Simulation summary

According to DD-PBE0 on HSE06 geometries, Ti at an interstitial site (Tiᵢ) in Si (charge +2, spin 1, about C3v symmetry, nucleus: Si with 4 Si at 2.34 to 2.47 Å and 1 Ti at 2.48 Å, 2.48 Å from the atom with the most spin, mean of 3 alike) (remark: the isotropic part lacks core polarization) has an isotropic ²⁹Si hyperfine coupling a of 6.58 MHz and an axial ²⁹Si hyperfine coupling b (A∥ = a + 2b) of -0.95 MHz.